DFT results

## CH4 in C2/c, at 8 GPa
LDA results
mean atomic volume: 5.2 Å3/atom